| Compound | Symmetry | Functional | Magnetic moment per atom [Bohr magnetons per atom] |
|---|---|---|---|
| tetragonal CaZnN (calcium zinc nitride) | P4/nmm, #129 | DFT-r2SCAN | 0.0 |